[RPBE] SnGe3O8 (C2/m), +1% uniaxial strain along [001]: electron effective mass = 0.24 electron masses
[PBE] Y2Sc3Al2InN8 (Pmm2), +1.8% shear strain between [100] and [010]: electron effective mass = 0.33 electron masses
[PBE] K3NaS2O8 (P-3m1, no. 164), at 5 GPa: electron effective mass = 0.52 electron masses
[PBE] SnWO5 (I4mm, no. 107): electron effective mass = 1.00 electron masses
[mBJ] BaPbSn2O6 (Cm): electron effective mass = 0.30 electron masses
[mBJ] InAlO3 (R-3c, no. 167): electron effective mass = 0.36 electron masses
[PBEsol] SiGe (P3m1, no. 156), -1% biaxial strain in the (10-10) plane (remark: doubtful: the gap is so narrow that the bands may be inverted): electron effective mass = 0.28 electron masses
[PBE+D3(BJ)] W2MoS4Se2 (P3m1, no. 156), +2% uniaxial strain along [0001] (remark: doubtful): electron effective mass = 0.56 electron masses
[PBEsol] NaAgLi2H8N4 (C2, no. 5), +1.2% uniaxial strain along [001]: electron effective mass = 0.56 electron masses
[r2SCAN+rVV10] WMoSe2Te2 (P-6m2, no. 187), +2.4% biaxial strain in the (0001) plane, other dimensions held (remark: doubtful: the gap is so narrow that the bands may be inverted): electron effective mass = 0.63 electron masses
[PBE] KLiNb2O6 (R3m, no. 160), -1.6% biaxial strain in the (0001) plane: electron effective mass = 1.82 electron masses
[PBEsol] Cu2TaNbO6 (R3, no. 146), at 6 GPa: electron effective mass = 0.54 electron masses